Relaxed structures from a DFT study of Ti on Ag's site at the 1/2⟨110⟩ edge dislocation in Ag (Fm-3m)

They can include metastable forms and reference structures, such as a clean host or a free molecule. Learned potentials proposed many of the starting structures, and made any amorphous part.

The defect in the dipole's cell (Ag743Ti), relaxed in PBEsol with the first 496 atoms held:
744
Lattice="44.7243 0 0 0.0742 28.0606 2.4825 0 0 9.93" pbc="T T T"
Ag 2.851 1.278 0.74
Ag 17.828 1.309 0.727
Ag 5.831 1.37 0.713
Ag 8.823 1.406 0.7
Ag 11.834 1.407 0.698
Ag 14.84 1.382 0.706
Ag 26.768 0.944 0.816
Ag 29.738 0.881 0.825
Ag 32.713 0.858 0.827
Ag 35.686 0.871 0.828
Ag 38.652 0.923 0.821
Ag 41.619 1.02 0.801
Ag 23.794 1.052 0.793
Ag 44.594 1.149 0.772
Ag 20.813 1.187 0.76
Ag 2.205 8.219 0.763
Ag 18.615 8.267 0.823
Ag 4.942 8.344 0.886
Ag 15.89 8.344 0.969
Ag 7.666 8.354 1.034
Ag 10.408 8.318 1.119
Ag 13.159 8.323 1.093
Ag 7.291 3.689 1.427
Ag 10.323 3.689 1.405
Ag 13.361 3.683 1.412
Ag 16.388 3.652 1.448
Ag 22.384 3.413 1.539
Ag 1.283 3.509 1.516
Ag 19.396 3.549 1.497
Ag 4.277 3.631 1.471
Ag 28.304 3.215 1.581
Ag 31.247 3.175 1.585
Ag 34.188 3.17 1.587
Ag 37.128 3.201 1.586
Ag 25.353 3.294 1.567
Ag 40.073 3.27 1.574
Ag 43.03 3.377 1.551
Ag 42.62 10.367 1.566
Ag 0.684 10.513 1.605
Ag 3.462 10.659 1.667
Ag 6.243 10.733 1.748
Ag 17.342 10.686 1.708
Ag 42.49 17.479 1.653
Ag 0.55 17.631 1.697
Ag 3.353 17.748 1.724
Ag 6.171 17.817 1.743
Ag 14.646 17.824 1.748
Ag 17.464 17.769 1.726
Ag 9.02 10.729 1.817
Ag 11.79 10.718 1.832
Ag 14.562 10.723 1.789
Ag 8.997 17.844 1.758
Ag 11.822 17.844 1.761
Ag 8.808 5.973 2.09
Ag 11.844 5.965 2.076
Ag 14.892 5.957 2.115
Ag 17.975 5.896 2.209
Ag 5.738 5.956 2.161
Ag 41.464 5.625 2.344
Ag 44.409 5.737 2.311
Ag 21.005 5.773 2.288
Ag 2.676 5.865 2.253
Ag 38.542 5.545 2.361
Ag 43.964 12.809 2.443
Ag 7.437 27.154 2.445
Ag 10.408 27.176 2.444
Ag 13.383 27.163 2.445
Ag 2.026 12.96 2.481
Ag 4.818 13.067 2.527
Ag 40.976 19.775 2.482
Ag 40.269 26.726 2.541
Ag 25.29 26.754 2.535
Ag 43.249 26.849 2.509
Ag 22.306 26.885 2.501
Ag 1.503 26.981 2.479
Ag 19.326 27.015 2.471
Ag 4.472 27.089 2.455
Ag 16.354 27.112 2.452
Ag 7.614 13.105 2.576
Ag 10.404 13.104 2.605
Ag 13.193 13.098 2.594
Ag 15.985 13.076 2.55
Ag 43.745 19.926 2.555
Ag 1.839 20.052 2.575
Ag 4.688 20.14 2.578
Ag 18.983 20.08 2.573
Ag 7.549 20.188 2.581
Ag 10.413 20.203 2.584
Ag 13.275 20.193 2.583
Ag 16.134 20.155 2.579
Ag 31.277 26.631 2.572
Ag 34.289 26.625 2.573
Ag 37.287 26.649 2.564
Ag 28.276 26.666 2.561
Ag 1.36 1.215 3.238
Ag 4.34 1.331 3.207
Ag 19.32 1.252 3.226
Ag 7.325 1.394 3.187
Ag 10.328 1.41 3.181
Ag 13.339 1.399 3.183
Ag 16.335 1.353 3.197
Ag 39.893 7.911 3.177
Ag 42.737 8.008 3.181
Ag 0.821 8.142 3.21
Ag 28.253 0.907 3.305
Ag 31.225 0.865 3.309
Ag 34.2 0.86 3.31
Ag 37.169 0.891 3.308
Ag 25.282 0.993 3.289
Ag 40.134 0.966 3.295
Ag 22.304 1.118 3.26
Ag 43.105 1.082 3.269
Ag 19.987 8.192 3.252
Ag 3.578 8.291 3.299
Ag 42.539 15.107 3.282
Ag 0.601 15.26 3.319
Ag 17.251 8.322 3.375
Ag 6.304 8.363 3.445
Ag 3.395 15.386 3.351
Ag 17.415 15.407 3.36
Ag 6.198 15.457 3.383
Ag 9.004 15.478 3.409
Ag 11.808 15.476 3.415
Ag 14.612 15.46 3.395
Ag 0.195 22.325 3.434
Ag 3.134 22.431 3.405
Ag 20.63 22.358 3.43
Ag 6.052 22.502 3.391
Ag 8.961 22.537 3.387
Ag 11.866 22.54 3.388
Ag 14.774 22.515 3.392
Ag 17.692 22.455 3.404
Ag 14.527 8.338 3.522
Ag 41.941 22.197 3.485
Ag 9.034 8.334 3.572
Ag 11.785 8.315 3.603
Ag 5.781 3.67 3.93
Ag 8.806 3.692 3.894
Ag 11.843 3.686 3.887
Ag 14.876 3.675 3.91
Ag 23.871 3.349 4.037
Ag 41.549 3.32 4.047
Ag 44.516 3.442 4.017
Ag 20.892 3.481 4.002
Ag 2.778 3.575 3.977
Ag 17.894 3.609 3.955
Ag 41.218 10.309 4.035
Ag 26.83 3.249 4.058
Ag 29.776 3.19 4.066
Ag 32.718 3.168 4.068
Ag 35.658 3.181 4.069
Ag 38.599 3.23 4.064
Ag 44.016 10.436 4.065
Ag 2.073 10.59 4.115
Ag 18.733 10.634 4.151
Ag 4.852 10.708 4.189
Ag 15.952 10.715 4.233
Ag 43.88 17.557 4.16
Ag 1.949 17.695 4.195
Ag 4.76 17.789 4.216
Ag 7.584 17.835 4.234
Ag 10.41 17.846 4.244
Ag 13.234 17.837 4.239
Ag 16.056 17.802 4.22
Ag 22.225 24.591 4.223
Ag 43.327 24.556 4.23
Ag 1.575 24.684 4.197
Ag 19.252 24.716 4.192
Ag 4.529 24.784 4.176
Ag 7.472 24.844 4.168
Ag 16.298 24.805 4.175
Ag 10.412 24.866 4.168
Ag 13.353 24.854 4.169
Ag 7.633 10.738 4.27
Ag 10.406 10.721 4.314
Ag 13.175 10.72 4.3
Ag 37.328 24.352 4.319
Ag 40.337 24.427 4.273
Ag 16.433 5.937 4.64
Ag 7.278 5.972 4.6
Ag 10.327 5.968 4.559
Ag 13.363 5.963 4.571
Ag 19.499 5.839 4.736
Ag 4.199 5.92 4.693
Ag 37.086 5.52 4.848
Ag 40.001 5.581 4.837
Ag 22.495 5.708 4.795
Ag 42.932 5.678 4.812
Ag 1.173 5.801 4.769
Ag 42.57 12.736 4.909
Ag 0.633 12.886 4.944
Ag 2.988 27.04 4.948
Ag 5.954 27.127 4.931
Ag 14.869 27.143 4.93
Ag 17.839 27.069 4.942
Ag 8.922 27.17 4.926
Ag 11.896 27.174 4.927
Ag 3.421 13.022 4.986
Ag 17.383 13.045 5.007
Ag 6.216 13.094 5.035
Ag 42.354 19.851 5.01
Ag 26.782 26.703 5.033
Ag 38.779 26.68 5.037
Ag 23.798 26.817 5.001
Ag 41.759 26.784 5.008
Ag 44.739 26.916 4.976
Ag 20.815 26.952 4.968
Ag 9.01 13.107 5.078
Ag 11.798 13.101 5.087
Ag 14.588 13.092 5.058
Ag 0.425 19.994 5.052
Ag 3.261 20.101 5.06
Ag 17.561 20.123 5.059
Ag 6.118 20.168 5.062
Ag 8.981 20.199 5.065
Ag 11.844 20.201 5.067
Ag 14.705 20.178 5.064
Ag 29.774 26.643 5.051
Ag 32.783 26.625 5.056
Ag 35.791 26.632 5.053
Ag 44.594 1.149 5.736
Ag 20.813 1.187 5.725
Ag 2.851 1.278 5.705
Ag 17.828 1.309 5.692
Ag 5.831 1.37 5.678
Ag 8.823 1.406 5.665
Ag 11.834 1.407 5.663
Ag 14.84 1.382 5.671
Ag 41.318 7.954 5.66
Ag 44.147 8.07 5.673
Ag 2.206 8.219 5.728
Ag 26.768 0.944 5.781
Ag 29.738 0.881 5.79
Ag 32.713 0.858 5.792
Ag 35.686 0.87 5.793
Ag 38.651 0.923 5.786
Ag 41.619 1.02 5.766
Ag 23.794 1.052 5.758
Ag 18.615 8.267 5.788
Ag 43.932 15.184 5.784
Ag 1.997 15.329 5.818
Ag 4.796 15.429 5.849
Ag 4.942 8.344 5.851
Ag 15.89 8.344 5.934
Ag 16.013 15.44 5.86
Ag 7.601 15.472 5.88
Ag 10.407 15.479 5.898
Ag 13.21 15.471 5.89
Ag 43.437 22.262 5.939
Ag 1.668 22.382 5.9
Ag 19.157 22.411 5.897
Ag 4.594 22.471 5.879
Ag 7.507 22.523 5.871
Ag 10.414 22.542 5.87
Ag 13.32 22.531 5.872
Ag 16.231 22.489 5.879
Ag 7.666 8.354 5.999
Ag 40.428 22.137 6.005
Ag 10.408 8.318 6.084
Ag 13.159 8.323 6.058
Ag 4.277 3.631 6.436
Ag 7.291 3.689 6.392
Ag 10.324 3.689 6.37
Ag 13.361 3.683 6.378
Ag 16.388 3.652 6.413
Ag 28.304 3.215 6.546
Ag 25.353 3.294 6.532
Ag 40.073 3.27 6.54
Ag 22.384 3.413 6.504
Ag 43.03 3.377 6.516
Ag 1.283 3.509 6.481
Ag 19.396 3.549 6.462
Ag 42.62 10.367 6.531
Ag 31.247 3.175 6.55
Ag 34.188 3.17 6.552
Ag 37.128 3.201 6.55
Ag 0.684 10.512 6.57
Ag 3.462 10.659 6.632
Ag 42.49 17.479 6.618
Ag 8.942 24.859 6.65
Ag 6.243 10.733 6.713
Ag 17.343 10.687 6.673
Ag 0.55 17.631 6.662
Ag 3.353 17.748 6.689
Ag 6.171 17.817 6.708
Ag 8.997 17.844 6.723
Ag 11.822 17.844 6.725
Ag 14.646 17.824 6.713
Ag 17.464 17.769 6.691
Ag 41.834 24.489 6.733
Ag 0.092 24.622 6.695
Ag 3.054 24.738 6.667
Ag 20.736 24.657 6.689
Ag 6.001 24.819 6.653
Ag 14.825 24.834 6.654
Ag 17.773 24.765 6.664
Ag 11.883 24.864 6.651
Ag 9.02 10.73 6.781
Ag 11.79 10.718 6.797
Ag 14.563 10.723 6.754
Ag 38.835 24.379 6.779
Ag 11.843 5.965 7.041
Ag 5.738 5.956 7.126
Ag 8.807 5.973 7.055
Ag 14.893 5.957 7.08
Ag 2.676 5.865 7.218
Ag 17.974 5.896 7.174
Ag 38.542 5.546 7.326
Ag 41.464 5.625 7.309
Ag 44.409 5.737 7.276
Ag 21.005 5.773 7.252
Ag 43.964 12.809 7.408
Ag 2.026 12.96 7.446
Ag 40.976 19.775 7.447
Ag 1.503 26.981 7.444
Ag 19.326 27.015 7.436
Ag 4.472 27.089 7.42
Ag 16.354 27.112 7.416
Ag 7.437 27.154 7.41
Ag 10.408 27.176 7.409
Ag 13.383 27.163 7.411
Ag 4.818 13.067 7.492
Ag 7.614 13.105 7.541
Ag 15.985 13.076 7.515
Ag 43.745 19.926 7.52
Ag 1.839 20.052 7.54
Ag 4.688 20.14 7.543
Ag 18.983 20.08 7.538
Ag 7.549 20.188 7.546
Ag 10.413 20.203 7.549
Ag 13.275 20.193 7.548
Ag 16.134 20.155 7.544
Ag 31.277 26.631 7.537
Ag 34.289 26.625 7.538
Ag 37.287 26.649 7.529
Ag 28.276 26.666 7.526
Ag 40.269 26.726 7.506
Ag 25.29 26.754 7.5
Ag 43.249 26.849 7.474
Ag 22.306 26.885 7.466
Ag 10.404 13.104 7.57
Ag 13.192 13.098 7.559
Ag 10.327 1.41 8.146
Ag 13.339 1.398 8.148
Ag 39.893 7.911 8.141
Ag 42.737 8.008 8.146
Ag 22.304 1.118 8.225
Ag 43.105 1.082 8.234
Ag 1.36 1.215 8.203
Ag 4.34 1.331 8.172
Ag 19.32 1.252 8.191
Ag 7.325 1.394 8.152
Ag 16.335 1.353 8.162
Ag 0.821 8.142 8.175
Ag 19.987 8.192 8.217
Ag 42.539 15.107 8.247
Ag 28.253 0.907 8.27
Ag 31.225 0.865 8.274
Ag 34.2 0.86 8.275
Ag 37.169 0.891 8.273
Ag 25.282 0.993 8.254
Ag 40.134 0.966 8.26
Ag 3.578 8.291 8.264
Ag 17.251 8.322 8.34
Ag 0.601 15.26 8.284
Ag 3.395 15.386 8.316
Ag 17.414 15.407 8.325
Ag 6.198 15.457 8.348
Ag 6.304 8.363 8.41
Ag 9.004 15.478 8.374
Ag 11.808 15.476 8.38
Ag 14.612 15.46 8.36
Ag 41.941 22.198 8.45
Ag 0.196 22.325 8.399
Ag 3.134 22.43 8.37
Ag 20.63 22.358 8.395
Ag 6.052 22.502 8.356
Ag 8.961 22.537 8.352
Ag 11.866 22.54 8.353
Ag 14.774 22.515 8.357
Ag 17.692 22.455 8.369
Ag 9.034 8.333 8.537
Ag 14.527 8.338 8.487
Ag 11.785 8.315 8.568
Ag 2.778 3.575 8.942
Ag 17.894 3.609 8.92
Ag 5.782 3.67 8.895
Ag 8.805 3.692 8.86
Ag 11.843 3.686 8.852
Ag 14.877 3.675 8.874
Ag 26.83 3.249 9.023
Ag 29.776 3.19 9.031
Ag 32.718 3.168 9.033
Ag 35.658 3.181 9.034
Ag 38.599 3.23 9.029
Ag 23.871 3.349 9.002
Ag 41.55 3.319 9.012
Ag 44.516 3.442 8.982
Ag 20.893 3.481 8.967
Ag 41.218 10.309 9
Ag 44.016 10.436 9.03
Ag 2.073 10.59 9.08
Ag 18.732 10.634 9.116
Ag 43.88 17.557 9.124
Ag 4.529 24.783 9.141
Ag 7.472 24.844 9.133
Ag 16.298 24.805 9.14
Ag 10.413 24.866 9.133
Ag 13.353 24.854 9.134
Ag 4.852 10.708 9.154
Ag 7.633 10.737 9.235
Ag 15.952 10.715 9.198
Ag 1.949 17.695 9.159
Ag 4.761 17.789 9.18
Ag 7.584 17.835 9.198
Ag 10.41 17.847 9.208
Ag 13.234 17.837 9.203
Ag 16.056 17.802 9.184
Ag 40.337 24.427 9.238
Ag 22.225 24.591 9.188
Ag 43.327 24.556 9.195
Ag 1.575 24.684 9.162
Ag 19.252 24.716 9.157
Ag 10.405 10.721 9.279
Ag 13.175 10.721 9.265
Ag 37.328 24.352 9.284
Ag 10.328 5.968 9.524
Ag 13.363 5.963 9.535
Ag 16.434 5.937 9.606
Ag 7.278 5.973 9.566
Ag 1.173 5.801 9.734
Ag 19.5 5.839 9.701
Ag 4.199 5.92 9.658
Ag 37.086 5.52 9.813
Ag 40.001 5.581 9.802
Ag 22.495 5.708 9.76
Ag 42.932 5.678 9.777
Ag 42.57 12.736 9.874
Ag 0.633 12.886 9.909
Ag 44.739 26.916 9.94
Ag 2.988 27.04 9.912
Ag 20.815 26.952 9.932
Ag 5.954 27.127 9.895
Ag 14.869 27.143 9.894
Ag 17.839 27.069 9.906
Ag 8.921 27.17 9.89
Ag 11.896 27.174 9.892
Ag 3.421 13.022 9.951
Ag 17.383 13.045 9.972
Ag 6.216 13.094 10
Ag 9.01 13.106 10.043
Ag 14.588 13.092 10.023
Ag 42.354 19.851 9.974
Ag 0.425 19.994 10.016
Ag 3.261 20.101 10.024
Ag 17.561 20.123 10.023
Ag 6.118 20.168 10.026
Ag 8.981 20.199 10.029
Ag 11.844 20.201 10.031
Ag 14.705 20.178 10.028
Ag 29.774 26.643 10.015
Ag 32.783 26.625 10.02
Ag 35.791 26.632 10.017
Ag 26.782 26.703 9.997
Ag 38.779 26.68 10.001
Ag 23.798 26.817 9.965
Ag 41.759 26.784 9.972
Ag 11.798 13.101 10.052
Ag 41.318 7.954 10.625
Ag 44.147 8.07 10.638
Ag 43.932 15.184 10.748
Ag 1.997 15.329 10.782
Ag 4.796 15.429 10.813
Ag 16.014 15.439 10.824
Ag 7.601 15.472 10.844
Ag 4.595 22.471 10.843
Ag 7.507 22.523 10.835
Ag 10.414 22.542 10.834
Ag 13.32 22.531 10.836
Ag 16.231 22.489 10.843
Ag 10.406 15.479 10.862
Ag 13.21 15.471 10.854
Ag 43.437 22.262 10.903
Ag 1.668 22.382 10.864
Ag 19.158 22.411 10.861
Ag 40.428 22.137 10.969
Ag 3.054 24.739 11.631
Ag 6.002 24.819 11.617
Ag 14.825 24.834 11.618
Ag 17.773 24.765 11.628
Ag 8.943 24.859 11.614
Ag 11.883 24.864 11.615
Ag 38.835 24.379 11.743
Ag 41.834 24.489 11.697
Ag 0.092 24.622 11.659
Ag 20.736 24.657 11.653
Ag 21.371 8.113 0.733
Ag 28.519 10.229 1.527
Ag 31.338 10.2 1.511
Ag 34.164 10.188 1.51
Ag 36.991 10.205 1.525
Ag 39.812 10.262 1.541
Ag 25.703 10.289 1.551
Ag 22.903 10.406 1.586
Ag 20.121 10.562 1.634
Ag 39.711 17.345 1.583
Ag 25.836 17.372 1.588
Ag 23.056 17.514 1.651
Ag 20.27 17.664 1.696
Ag 30.027 19.694 2.206
Ag 32.775 19.723 2.152
Ag 35.52 19.688 2.205
Ag 23.972 5.65 2.331
Ag 29.959 12.586 2.339
Ag 32.763 12.555 2.336
Ag 35.565 12.558 2.349
Ag 27.299 19.701 2.35
Ag 38.246 19.674 2.345
Ag 29.819 5.513 2.362
Ag 32.725 5.494 2.365
Ag 35.632 5.502 2.366
Ag 26.906 5.564 2.353
Ag 27.154 12.61 2.384
Ag 38.373 12.588 2.379
Ag 24.357 12.707 2.422
Ag 41.174 12.672 2.411
Ag 21.566 12.853 2.458
Ag 18.778 12.996 2.5
Ag 24.571 19.804 2.48
Ag 21.803 19.96 2.551
Ag 31.368 14.938 3.142
Ag 34.16 14.93 3.145
Ag 31.307 7.841 3.169
Ag 34.17 7.832 3.17
Ag 25.595 7.932 3.179
Ag 28.448 7.871 3.172
Ag 37.033 7.855 3.174
Ag 22.769 8.043 3.195
Ag 36.951 14.932 3.191
Ag 25.79 15.014 3.234
Ag 28.591 14.952 3.18
Ag 39.748 14.985 3.237
Ag 23.001 15.145 3.29
Ag 20.213 15.297 3.323
Ag 23.61 22.229 3.481
Ag 26.656 22.122 3.571
Ag 38.895 22.091 3.57
Ag 29.736 22.067 3.655
Ag 32.778 22.07 3.683
Ag 35.818 22.059 3.653
Ag 32.771 17.314 3.926
Ag 27.109 10.249 4.021
Ag 29.928 10.204 4.003
Ag 32.751 10.189 3.991
Ag 35.575 10.195 3.998
Ag 38.402 10.229 4.015
Ag 24.302 10.344 4.049
Ag 27.224 17.33 4.032
Ag 30.001 17.313 3.96
Ag 35.543 17.3 3.951
Ag 38.322 17.309 4.024
Ag 21.511 10.483 4.09
Ag 24.442 17.437 4.105
Ag 41.102 17.404 4.103
Ag 21.663 17.594 4.159
Ag 18.868 17.723 4.194
Ag 31.26 24.35 4.345
Ag 34.3 24.344 4.348
Ag 28.233 24.37 4.315
Ag 25.217 24.458 4.269
Ag 31.397 19.716 4.648
Ag 34.149 19.708 4.645
Ag 28.364 5.533 4.84
Ag 31.273 5.498 4.845
Ag 34.179 5.492 4.849
Ag 25.442 5.601 4.827
Ag 28.557 12.588 4.843
Ag 31.358 12.565 4.818
Ag 34.162 12.556 4.823
Ag 36.968 12.567 4.845
Ag 28.662 19.687 4.757
Ag 36.885 19.673 4.753
Ag 39.774 12.623 4.878
Ag 25.756 12.652 4.886
Ag 22.961 12.775 4.922
Ag 25.939 19.737 4.901
Ag 39.609 19.71 4.901
Ag 20.174 12.929 4.961
Ag 23.194 19.885 5.008
Ag 20.398 20.025 5.047
Ag 32.772 14.931 5.631
Ag 35.553 14.927 5.649
Ag 29.877 7.845 5.654
Ag 32.738 7.831 5.651
Ag 35.601 7.842 5.654
Ag 27.02 7.895 5.658
Ag 38.464 7.877 5.658
Ag 24.178 7.984 5.666
Ag 21.371 8.112 5.698
Ag 29.979 14.939 5.651
Ag 38.351 14.95 5.695
Ag 27.181 14.972 5.698
Ag 41.145 15.039 5.743
Ag 24.396 15.072 5.749
Ag 21.606 15.223 5.788
Ag 18.815 15.359 5.825
Ag 22.113 22.297 5.934
Ag 25.126 22.165 6.003
Ag 28.2 22.087 6.099
Ag 37.353 22.067 6.101
Ag 31.261 22.072 6.156
Ag 34.292 22.061 6.155
Ag 31.386 17.311 6.42
Ag 34.155 17.307 6.412
Ag 28.517 10.223 6.491
Ag 31.339 10.196 6.475
Ag 34.164 10.189 6.477
Ag 36.99 10.206 6.488
Ag 25.703 10.289 6.519
Ag 39.812 10.262 6.507
Ag 22.903 10.407 6.549
Ag 28.614 17.309 6.478
Ag 36.931 17.296 6.467
Ag 39.713 17.345 6.548
Ag 20.122 10.562 6.6
Ag 25.833 17.372 6.551
Ag 23.055 17.515 6.618
Ag 20.268 17.664 6.66
Ag 23.72 24.52 6.726
Ag 32.78 24.347 6.833
Ag 35.815 24.341 6.818
Ag 26.722 24.404 6.775
Ag 29.744 24.352 6.82
Ag 32.773 19.718 7.116
Ag 30.027 19.701 7.17
Ag 35.519 19.688 7.171
Ag 29.819 5.51 7.329
Ag 32.724 5.492 7.331
Ag 35.633 5.501 7.33
Ag 23.971 5.649 7.295
Ag 26.907 5.562 7.319
Ag 27.156 12.611 7.348
Ag 29.958 12.567 7.311
Ag 32.76 12.557 7.3
Ag 35.566 12.557 7.314
Ag 38.372 12.588 7.344
Ag 27.302 19.699 7.313
Ag 38.247 19.675 7.31
Ag 24.356 12.706 7.386
Ag 41.174 12.673 7.376
Ag 21.567 12.853 7.424
Ag 24.573 19.804 7.447
Ag 18.779 12.996 7.465
Ag 21.802 19.96 7.516
Ag 31.307 7.841 8.133
Ag 34.172 7.827 8.134
Ag 25.593 7.928 8.143
Ag 28.448 7.871 8.137
Ag 37.033 7.856 8.139
Ag 31.366 14.93 8.13
Ag 34.16 14.927 8.125
Ag 36.951 14.932 8.15
Ag 22.769 8.044 8.16
Ag 28.588 14.945 8.167
Ag 25.789 15.013 8.215
Ag 39.747 14.985 8.203
Ag 23.001 15.145 8.249
Ag 20.213 15.297 8.29
Ag 23.611 22.23 8.445
Ag 26.656 22.118 8.534
Ag 38.896 22.092 8.535
Ag 29.736 22.067 8.62
Ag 32.777 22.067 8.645
Ag 35.818 22.059 8.618
Ag 30 17.292 8.934
Ag 32.772 17.317 8.889
Ag 35.541 17.299 8.915
Ag 27.107 10.245 8.984
Ag 29.928 10.209 8.966
Ag 32.753 10.185 8.954
Ag 35.576 10.194 8.964
Ag 38.401 10.229 8.98
Ag 24.301 10.342 9.015
Ag 27.221 17.333 8.994
Ag 38.323 17.309 8.989
Ag 21.512 10.484 9.055
Ag 24.443 17.437 9.071
Ag 41.103 17.404 9.068
Ag 21.662 17.594 9.123
Ag 18.867 17.723 9.159
Ag 25.218 24.456 9.234
Ag 31.26 24.347 9.312
Ag 34.299 24.342 9.313
Ag 28.232 24.367 9.281
Ag 31.396 19.709 9.613
Ag 34.149 19.71 9.613
Ag 28.664 19.682 9.719
Ag 36.885 19.673 9.716
Ag 28.364 5.534 9.806
Ag 31.273 5.5 9.811
Ag 34.178 5.494 9.815
Ag 25.443 5.601 9.793
Ag 28.562 12.6 9.813
Ag 31.355 12.576 9.788
Ag 34.16 12.556 9.785
Ag 36.966 12.568 9.812
Ag 39.772 12.623 9.842
Ag 25.758 12.652 9.849
Ag 22.964 12.776 9.888
Ag 20.175 12.929 9.925
Ag 25.94 19.74 9.87
Ag 39.609 19.71 9.867
Ag 23.193 19.886 9.971
Ag 20.397 20.025 10.013
Ag 32.737 7.836 10.616
Ag 35.602 7.839 10.619
Ag 27.021 7.899 10.622
Ag 29.877 7.852 10.618
Ag 38.465 7.877 10.623
Ag 24.177 7.982 10.632
Ti 29.979 14.938 10.616
Ag 32.755 14.931 10.595
Ag 35.567 14.926 10.614
Ag 38.357 14.95 10.661
Ag 27.197 14.971 10.663
Ag 41.149 15.039 10.708
Ag 24.382 15.073 10.713
Ag 21.6 15.224 10.755
Ag 18.811 15.36 10.789
Ag 22.112 22.297 10.898
Ag 25.121 22.169 10.968
Ag 28.202 22.081 11.064
Ag 31.26 22.065 11.122
Ag 34.297 22.065 11.121
Ag 37.354 22.066 11.064
Ag 28.617 17.298 11.437
Ag 31.383 17.297 11.383
Ag 34.153 17.307 11.379
Ag 36.929 17.295 11.429
Ag 26.724 24.4 11.74
Ag 23.718 24.523 11.692
Ag 32.778 24.344 11.798
Ag 35.818 24.343 11.783
Ag 29.744 24.351 11.783
